Computed values

We ran r2SCAN ΔSCF on an In atom (with a share of the trapped electrons; neighbours O at 2.08, 2.11, 2.12 and 2.63 Å; nearest metal In at 2.68 Å; 3.21 Å from the defect) at interstitial H (charge -1; as a hydroxyl; nearest metals Ga at 2.5 Å, Zn at 2.7 Å, In at 3.0 Å, In at 3.2 Å and Zn at 3.6 Å) in a-InGaZnO₄ (remark: not checked against measurements; a learned potential made the glass; metals trap two of the electrons, and in HSE06 such forms are almost never as stable as charge +1; includes a lasting rearrangement of the glass; without the cell's charged background, about 0.2 eV higher per unit of positive charge) and found that its In 3d core-level shift (CLS) from the mean In binding energy in the pristine film is -0.38 eV.